Within r2SCAN meta-GGA, Hf lattice diffusion in face-centred cubic Cu (remark: this method missed its lab check) is found to have an energy of the substitutional Hf above the most stable state of Hf there of 0.00 eV and an energy of the pair of substitutional Hf and a vacancy on Cu sites above the most stable state of Hf there of 0.95 eV.
Within r2SCAN meta-GGA, Hf diffusion along the coincidence interface of Cu(111) with bcc Ta(110) (matched at 14:10 surface cells, rotated by 10.2°, Ta strained by 3.1% and -2.7%) (remark: this method missed its lab check; an idealized interface) is found to have an energy of the substitutional Hf above the most stable state of Hf there of 0.05 eV and an energy of the pair of substitutional Hf and a vacancy on Cu sites above the most stable state of Hf there of 0.00 eV.